Simulation summary

[DFT (r2SCAN)] Li3OCl (Pm-3m): bulk modulus = 57 GPa
[r2SCAN+rVV10] Ho4GaSe3 (I4/mmm, tetragonal): shear modulus = 52 GPa, Young's modulus = 129 GPa